Calculated properties

crystal, symmetry, theory, magnetic moment per atom [μ_B/atom]
intermetallic Ac3Pd4Bi, "Pmmm, no. 47", r²SCAN, 0.00
CaRuSiO5, C2/c, r²SCAN, 0.00